the N-terminated rock-salt TaN(111) / CsCl-type NiAl(110) junction, listed from the bottom up, matched at 11:8 surface cells, strained by up to 1.8%, each crystal's close-packed rows turned from the last one's by 8°
functional: r2SCAN
remark: an idealized interface
net charge per unit area of the bottom TaN from Bader analysis: -6.6 e/nm²
net Bader charge per area σ_Bader of the upper NiAl: 6.6 e/nm²